Compound; Space group; Case; Functional; Result
La2NiSnO6; P21/c; -; r2SCAN+U; "rms displacement at 298 K (La, a) 0.072 Å; rms displacement at 298 K (La, b) 0.074 Å; rms displacement at 298 K (La, c) 0.072 Å; rms displacement at 298 K (Ni, a) 0.066 Å; rms displacement at 298 K (Ni, b) 0.067 Å; rms displacement at 298 K (Ni, c) 0.065 Å"
CdGeAsP; I2₁2₁2₁; -; r2SCAN meta-GGA; mean electronic permittivity 12.39
ordered Ba₃As₀.₅P₁.₅; R3; electron carriers; r2SCAN + spin-orbit coupling; "Seebeck coefficient at 300 K (doping 1e+18 per cm³) -342 μV/K; Seebeck coefficient at 300 K (doping 1e+19 per cm³) -160 μV/K; Seebeck coefficient at 300 K (doping 1e+20 per cm³) -46 μV/K"
Zn₂(SeO₃)F₂; Pnma; -; r2SCAN meta-GGA; "energy above hull 0.0 meV/atom; cohesive energy 3.71 eV/atom; density 5.11 g/cm³"